Simulation summary

With GW (G0W0 from PBE), we obtain for HfPtS₂Se₂ (P2/m, No. 10) (applied [001]–[010] shear of +2.25%) a calculated lowest direct bandgap of 1.311 eV.
Calculations on SnTe (F4̄3m, No. 216) with HSE06 hybrid DFT yield a calculated lowest direct bandgap of 1.135 eV. Experiment gives SnTe (rock-salt, Fm-3m) a band gap of 0.3 eV (0 K, direct).